Computed values

ordered Zr<sub>0.5</sub>Ti<sub>0.5</sub>Cu [P4mm, no. 99] by r²SCAN -> cell volume per atom 15.7 A^3/atom